* a-InGaZnO$_{4}$, O atom (bonded to 1 In, 1 Ga and 2 Zn; 3.85 Å from the defect) at interstitial H (charge -1; as a hydroxyl; nearest metals Zn at 2.4 Å, Zn at 2.5 Å, Ga at 2.5 Å, Ga at 2.5 Å and In at 2.8 Å): r²SCAN (remark: such values missed their lab check; a learned potential made the glass; metals trap two of the electrons, and in HSE06 such forms are almost never as stable as charge +1) quadrupole coupling C_Q of ¹⁷O -2.89 MHz, field-gradient asymmetry η 0.23